DFT results

FeCo2 [P-1, no. 2]
functional: r²SCAN
magnetic moment: 2.2 μB/atom

Sr2La2MgMnO8 [Pmm2]
functional: r²SCAN+U
magnetic moment: 0.0 μB/atom

Mn2Pd5Ga [Pbam, no. 55]
functional: r²SCAN
magnetic moment: 1.2 μB/atom

Pd4PtCu [P2/m, no. 10]
functional: r²SCAN
magnetic moment: 0.2 μB/atom

CdRhPuO6 [P-31c, no. 163]
functional: r²SCAN
magnetic moment: 0.0 μB/atom

PbEu(OH)2Br2 [Cm, no. 8]
functional: r²SCAN
magnetic moment: 0.9 μB/atom

BaEu2CoO5 [Immm, no. 71]
functional: r²SCAN+U
magnetic moment: 1.7 μB/atom

Co3Zn2 [R-3m, no. 166]
functional: r²SCAN
magnetic moment: 0.3 μB/atom

CdI2-type MnI2
functional: r²SCAN+U+rVV10
magnetic moment: 0.0 μB/atom

Fr2NbIBr5 [I4mm, no. 107]
functional: r²SCAN+rVV10
magnetic moment: 0.1 μB/atom

Mn2RuSn [I-4m2, no. 119]
functional: r²SCAN
magnetic moment: 0.0 μB/atom

HfCo4Au [F-43m]
functional: r²SCAN
magnetic moment: 1.0 μB/atom

TiMnCoPt [Pmmm, no. 47]
functional: r²SCAN
magnetic moment: 1.0 μB/atom

Ca3NiPd2Pt6 [R-3m, no. 166]
functional: r²SCAN
magnetic moment: 0.0 μB/atom

Cu5CrCl12 [C2/m, no. 12]
functional: r²SCAN+U+rVV10
magnetic moment: 0.0 μB/atom

TlMnHfS3 [Cmcm, no. 63]
functional: r²SCAN
magnetic moment: 0.0 μB/atom

VHO [F-43m, no. 216]
functional: r²SCAN
magnetic moment: 0.7 μB/atom

Zr12In3Sb [Pmmm, no. 47]
functional: r²SCAN
magnetic moment: 0.2 μB/atom

Ag6InF12 [R-3, no. 148]
functional: r²SCAN
magnetic moment: 0.2 μB/atom

La11Zn4In9 [Cmmm, no. 65]
functional: r²SCAN
magnetic moment: 0.1 μB/atom

La4FeBi2 [I4/mmm, no. 139]
functional: r²SCAN+rVV10
magnetic moment: 0.0 μB/atom

Ti6ZnAl [P4/mmm, no. 123]
functional: r²SCAN
magnetic moment: 0.0 μB/atom

Y6Cu2In [Immm, no. 71]
functional: r²SCAN
magnetic moment: 0.1 μB/atom

Y5Ge2Sb [I4/mcm, no. 140]
functional: r²SCAN
magnetic moment: 0.2 μB/atom

EuMo6S8 [P-1, no. 2]
functional: r²SCAN
magnetic moment: 0.4 μB/atom

TaMn4Zn [F-43m, no. 216]
functional: r²SCAN
magnetic moment: 0.0 μB/atom

VCrSi4 [P2, no. 3]
functional: r²SCAN
magnetic moment: 0.2 μB/atom

TaVRhIr [I-4m2, no. 119]
functional: r²SCAN
magnetic moment: 0.0 μB/atom

Tl2AgCuF8 [P-1, no. 2]
functional: r²SCAN+U
magnetic moment: 0.0 μB/atom

TaMnIrAl [F-43m, no. 216]
functional: r²SCAN
magnetic moment: 0.0 μB/atom

MgMn3Ru3P4 [P-6m2, no. 187]
functional: r²SCAN
magnetic moment: 0.0 μB/atom

AgBi6O4(AsO4)4 [P-1, no. 2]
functional: r²SCAN
magnetic moment: 0.0 μB/atom